{"compound": "post-reaction complex of the ligand exchange RuH(O)F3 + BH3 → RuH2(O)F2 + BH2F in the gas phase", "system": "multiplicity = 1", "method": "ωB97X-D3(BJ)", "Ru-F bond length (bond that breaks during the reaction) [Å]": 2.23, "Ru-F MBO (bond broken on reaction)": 0.29, "B-H bond length (bond that breaks during the reaction) [Å]": 2.82, "B-H MBO (bond broken on reaction)": 0.00, "Ru–H distance (bond formed in the reaction) [Å]": 1.56, "MBO of the Ru–H bond that forms in the reaction": 0.90}